DFT results

| Formula | Space group | Functional | Remark | Result |
|---|---|---|---|---|
| Co3 N5 W1 | P3m1, #156 | r2SCAN | - | highest magnetic moment on any atom 2.23 μ_B; saturation magnetisation μ_0M_s 0.00 T; absolute value of the spin polarization at EF 0.00 %; ferromagnetic stabilization energy relative to the lowest competing magnetic order -26 meV per magnetic atom |
| Co6RhPd | Fm-3m | r2SCAN | - | highest magnetic moment on any atom 2.11 μ_B; saturation magnetisation μ_0M_s 1.60 T; absolute value of the spin polarization at EF 55 %; ferromagnetic stabilization energy relative to the lowest competing magnetic order 165 meV per magnetic atom |
| Mn7OF12 | P-4 | r2SCAN+U+rVV10 | - | highest magnetic moment on any atom 4.08 μ_B; saturation magnetisation μ_0M_s 0.00 T |
| Ni1 O6 Sb3 | P1, #1 | r2SCAN+U+rVV10 | the magnetic order is undecided | highest magnetic moment on any atom 1.70 μ_B; saturation magnetisation μ_0M_s 0.04 T; ferromagnetic stabilization energy relative to the lowest competing magnetic order -11 meV per magnetic atom |